DFT results

1. Ti2PdAl8 (space group P4/mmm): SevenNet-0 (machine-learned potential) elastic stiffness constant C44 25.38 GPa, ν (Hill average) 0.400, longitudinal sound speed in the polycrystalline material 5.827 km/s, polycrystalline shear wave velocity 2.384 km/s, elastic Debye temperature θD 317.2 K
2. Ti2Ru3IrAl2 (space group I-4m2): PET-MAD-S 1.6 (machine-learned potential) elastic stiffness constant C44 96.18 GPa, ν (Hill average) 0.259, longitudinal sound speed in the polycrystalline material 6.036 km/s, polycrystalline shear wave velocity 3.442 km/s, elastic Debye temperature θD 473.7 K